DFT results

| Crystal | System | Functional | Remark | Result |
|---|---|---|---|---|
| Mo(CO)2 adsorbed on Mo(321) precovered with 10.8 N per nm² | 1.11 nm² cell | rev-vdW-DF2 | this method missed its lab check on clean surfaces; the surface itself rearranges; the layer rearranges into a higher form than its reference, and a lower one may exist; the layer has a lower arrangement that the search missed; the search may have missed a lower arrangement of the layer | formation energy (against Mo(s), CH4(g), H2O(g) and H2(g)) 2.44 eV; change in adsorption energy from the clean surface (positive if weaker) 1.35 eV |
| an O vacancy near the interface of amorphous HfO2 on amorphous InGaZnO4 | 4.3 Å into the amorphous HfO2 from interface 1, at a site bonded to 3 Hf, Fermi level at the VBM of amorphous InGaZnO4, against O2 molecules | HSE06 | one site in one model; a nearby site is lower; a lower state of another sort isn't counted; includes a wider rearrangement of the stack; a lower structure may be missing; not checked against measurements | formation energy (charge +2) -2.25 eV |
| atomic O adsorbed on Al-terminated θ-CuAl2(001) | - | RPBE//rev-vdW-DF2 | the same calculation in rev-vdW-DF2 missed its lab check | formation energy (against H2O(g) and H2(g)) -1.74 eV |
| SiH2I adsorbed on the Si-terminated NbSi2(10-12) surface | - | rev-vdW-DF2 | this method missed its lab check; a bond is so stretched that an adsorbate may be little more than its pieces | formation energy (against SiH4(g), HI(g) and H2(g)) -2.04 eV |
| CH3NC(CH3)NC adsorbed on the Al/Rh-terminated RhAl(110) surface | - | RPBE//rev-vdW-DF2 | the same calculation in rev-vdW-DF2 missed its lab check | formation energy (against CH4(g), NH3(g) and H2(g)) 6.26 eV |
| Mo(H2O)N on Mo/N-terminated β-Mo2N(001) | - | rev-vdW-DF2 | this method missed its lab check | formation energy (against Mo(s), NH3(g), H2O(g) and H2(g)) 0.20 eV |
| interstitial H near the interface of monoclinic ZrO2(001) on amorphous SiO2 | 0.9 Å into the amorphous SiO2 from interface 1, bonded to 1 O at charge +1, bonded to 1 Si at charge -1, Fermi level at the VBM of monoclinic ZrO2, against H2 molecules | r2SCAN | one site in one model; the H stays a proton, with its electrons on the stack's own atoms; not checked against measurements | formation energy (charge 0) 1.47 eV |
| HCOO/Ru(0001) adsorption system | - | RPBE//rev-vdW-DF2 | the same calculation in rev-vdW-DF2 missed its lab check | formation energy (against H2O(g), CH4(g) and H2(g)) 1.57 eV |
| CH3CH2CH2 adsorbed on Al/Co-terminated CoAl(110) | - | RPBE//rev-vdW-DF2 | the same calculation in rev-vdW-DF2 missed its lab check | formation energy (against CH4(g) and H2(g)) 2.51 eV |
| AlH2* on γ-TiAl(110) with Al termination | - | RPBE//rev-vdW-DF2 | the same calculation in rev-vdW-DF2 missed its lab check; some starts fell apart, so it may be short-lived | formation energy (against Al(s) and H2(g)) -0.31 eV |
| O vacancy in the vicinity of the a-InGaZnO4/a-SiO2 interface | d = 0.1 Å from interface 2 into a-SiO2, first shell 2 In / 1 Si, EF = EV (a-InGaZnO4), μ ref. O2 molecule | r2SCAN | one site in one model; a nearby site is lower; a lower state of another sort isn't counted; not checked against measurements | formation energy (charge +2) 2.84 eV |
| Si-terminated NiSi2(111) slab with adsorbed cyclo[CH(SiCl)CHCHCHCH] | - | RPBE//rev-vdW-DF2 | the same calculation in rev-vdW-DF2 missed its lab check | formation energy (against HCl(g), SiH4(g), CH4(g) and H2(g)) 5.93 eV |